Computed values

formula & space group & case & method & remark & result \\
\hline
gas-phase ion-pair formation e⁻ + GaH3(SMe2) → GaH2(SMe2)⁺ + H⁻ + e⁻ & - & - & r²SCAN-D4//ωB97X-D3(BJ) & not checked against measurements & thermochemical threshold energy at 0 K 8.34 eV \\
ScAl7N8 & Cm & Al-site Ru, chemically ordered alloy, 2a site, 4 N neighbors, mean bond length 1.91 Å & HSE06 & - & zero phonon line (electron capture at charge +1) 2.73 eV; relaxation energy (electron capture at charge +1) 0.81 eV; mean phonon energy (electron capture at charge +1) 85 meV; lower bound on the Huang Rhys factor (electron capture at charge +1) 9.5; classical barrier to nonradiative capture (electron capture at charge +1) 1.14 eV; emission peak if radiative (electron capture at charge +1) 1.92 eV \\
HCP Ti (0001)/BCC Mo (110) heterostructure & - & the lowest in energy of 3 small samples, listed from the bottom up, matched at 14:15 surface cells, strained by up to 0.7%, close-packed rows parallel, with about 50% of the atoms exchanged at random between the two interfacial planes & r2SCAN & this method missed its lab check; the mixing is imposed, and needn't be stable & work of adhesion (between the lower Ti and the upper Mo, including the energy of unmixing) 5.29 J/m² \\
amorphous indium zinc oxide with an atomic In:Zn ratio of 1:1 & - & O atom (neighbours Zn at 1.97 Å (which has 4 O), In at 2.15 Å (5 O), In at 2.22 Å (6 O), In at 2.28 Å (5 O); 5.39 Å from the defect) at an O vacancy holding one H (charge 0; as H on metal; the missing O was bonded to 2 In and 2 Zn; nearest metals In at 2.0 Å, Zn at 2.1 Å, In at 2.2 Å, Zn at 2.3 Å and Zn at 3.0 Å) & r2SCAN & not checked against measurements; a learned potential made the glass; it may ionize in a larger cell; this form is never the stable one in HSE06 & isotropic ¹⁷O hyperfine coupling -49.1 MHz; principal ¹⁷O hyperfine value (smallest in size) -37.1 MHz; principal ¹⁷O hyperfine value (middle in size) -37.2 MHz; principal ¹⁷O hyperfine value (largest in size) -72.9 MHz \\
Si(100)-(2×1) passivated with one H per dimer atom (two per dimer) & - & etch step (*Si)2(*SiH)SiH + HF(g) → (*Si)(*SiH)SiHF + *SiH (HF breaking the Si-Si back bond), cell area 1.18 nm² & ωB97M-V//r²SCAN+rVV10 & r2SCAN+rVV10 missed its lab check on barriers & activation barrier (from the adsorbed state) 1.85 eV; transition-state energy (relative to the separated reactants) 1.64 eV; reverse barrier 2.18 eV; overall barrier (largest rise from any state to a later one) 1.85 eV \\
non-crystalline HfO2 with 6.7 surface OH groups per square nanometer & - & tetrakis(dimethylamido)hafnium adsorbed on a full inhibitor layer of 3-hexyne (bound by hexyne + H* → C6H11*; 2.5 per nm²), supercell area of 1.19 nm² & transition-state theory on r²SCAN+rVV10 & not checked against measurements; one patch of a glass that a learned potential made; with estimated vibrations & Arrhenius activation energy of molecular desorption (250 °C) 0.66 eV; log10 of the prefactor of molecular desorption in s⁻¹ (250 °C) 19.1; log10 of the rate constant of molecular desorption in s⁻¹ (150 °C) 11.2; log10 of the rate constant of molecular desorption in s⁻¹ (250 °C) 12.8 \\
Al/Ni-terminated (110) face of NiAl with one hafnium atom substituted at a top-layer aluminum site & - & - & rev-vdW-DF2 & this method missed its lab check on pure metals & substitution energy (Hf taken from solid Hf, Al returned to solid Al) 0.32 eV; segregation energy (from the like site 4.2 Å deep, negative if this site is favored) -0.41 eV \\
the reaction CHCHC* → CHC* + CH* on Ru(10-15) & - & - & rev-vdW-DF2 & not checked against measurements & reaction energy (each species adsorbed separately) -0.38 eV \\
chlorine on Al sites in the RuAl(110) / Si-terminated 3C-SiC(111) coincidence interface & - & solute coverage 1 atom per 1.64 nm², 13:20 coincidence cell, 16.1° rotation, SiC strained 0.8% and -1.3% & r2SCAN & not checked against measurements; an idealized interface, with no sites tried inside the SiC; the host has moments that may be an artifact & free-surface segregation energy from a substitutional site in bulk RuAl (negative if bound) (solute on the RuAl fracture surface) -3.78 eV \\
Ga-substituted wurtzite Al0.75Sc0.25N (16.7% cation-site substitution) & - & cell and ions relaxed to zero stress, single Al28Sc12Ga8N48 SQS cell & r²SCAN+rVV10 & - & lattice constant a 3.228 Å; lattice constant c 5.052 Å \\
ZrB2 & P6/mmm & W diffusion by exchange with a vacancy, at a Zr lattice site with a paired Zr vacancy, rich limits bounded by the pure elements or by spontaneously forming vacancies, no competing compounds included & RPBE on r²SCAN geometries & the same calculation in r2SCAN missed its lab check; may not be converged with the cell's size; diffusion in real samples may be far faster & activation energy of diffusion with equilibrium vacancies (Zr-rich) 10.94 eV; activation energy of diffusion with equilibrium vacancies (B-rich) 7.95 eV \\
the aqueous cleavage of the Si-O bond of Si(OH)F2-OSiH3 (a cluster model of SiO2) by HCl & - & 3 further explicit waters, etchant at 1 mol/L, its parts already together, associative path & r²SCAN-D4/SMD//B3LYP-D4 & this method missed its lab check; the change with temperature is unreliable & log10 of the Eyring rate per bond in s⁻¹ (80 °C, 1 mol/L of preassociated etchant) -1.6 \\